## Mn-decorated (11-21)[1-100] symmetric tilt grain boundary in hcp Ru, solute in place of Ru, solute density per area 1.19 nm⁻²
PBEsol + Landauer transport results
remark: the same calculation in r2SCAN missed its lab check on pure metals' clean boundaries; the functionals differ widely on the added resistance; what a magnetic solute adds depends strongly on the functional; may not be converged
RA_↑: 0.847 fΩ m²
AR_↓: 0.872 fΩ m²

## CsCl-type RuAl Σ3 (112)[1-10] symmetric tilt boundary with Co replacing Al, 1.15 solute atoms/nm²
LDA + Landauer transport results
remark: the same calculation in r2SCAN missed its lab check on pure metals' clean boundaries; what a magnetic solute adds depends strongly on the functional; the functionals differ on the solute's moment; may not be converged; its magnetic state is unsure
RA_↑: 1.63 fΩ m²
AR_↓: 1.63 fΩ m²

## (22-43) twin grain boundary in WC-structured TaN
LDA + Landauer transport results
remark: the same calculation in r2SCAN missed its lab check on pure metals' clean boundaries; sensitive to the cell, as the crystal has few channels; its magnetic state is unsure
RA_↑: 121 fΩ m²
AR_↓: 121 fΩ m²

## interface between bcc vanadium (110) and fcc copper (111), sequence from the lowest layer up, 5:6 near-coincidence of surface cells, strains within 1.9%, 19° rotation between one crystal's close-packed rows and the next's
LDA + Landauer transport results
remark: the same calculation in r2SCAN missed its lab check; an idealized interface; its magnetic state is unsure
RA_↑: 1.65 fΩ m²
AR_↓: 1.65 fΩ m²

## junction of two B20-phase CoSi(001) electrodes separated by a layer of O with an areal density of 28.6 atoms nm⁻², layers listed bottom to top, close-packed directions aligned
LDA + Landauer transport results
remark: the same calculation in r2SCAN missed its lab check on sharp joins of pure metals; an idealized interface; may not be converged; sensitive to the cell, as the crystal has few channels; tunneling, so only an order of magnitude; its magnetic state is unsure; a lower structure may exist
RA_↑: 3980 fΩ m²
AR_↓: 8450 fΩ m²

## symmetric Σ5 [001] tilt grain boundary on the (310) plane of CsCl-type NiAl containing Co in place of Ni, 1.29 solute atoms/nm²
r²SCAN + Landauer transport results
remark: this method missed its lab check on pure metals' clean boundaries; the solute hardly binds there; the solute's site lies off the boundary plane; what a magnetic solute adds depends strongly on the functional; the functionals differ on the solute's moment; may not be converged
RA_↑: 1.19 fΩ m²
AR_↓: 1.54 fΩ m²

## fcc Cu(111) / 1 atomic plane of hcp Ru(0001) / fcc Cu(111) junction, listed from the bottom up, coherent, strained by up to 6.5%, close-packed rows parallel, the two leads aligned
PBEsol + Landauer transport results
remark: the same calculation in r2SCAN missed its lab check on sharp joins of pure metals; an idealized interface; its magnetic state is unsure
RA_↑: 0.687 fΩ m²
AR_↓: 0.687 fΩ m²

## Mn at the Σ11 (113)[1-10] symmetric tilt grain boundary in fcc Ir, substituting for Ir, 8.16 solute atoms per nm²
r²SCAN + Landauer transport results
remark: this method missed its lab check on pure metals' clean boundaries; what a magnetic solute adds depends strongly on the functional; may not be converged
RA_↑: 0.902 fΩ m²
AR_↓: 1.88 fΩ m²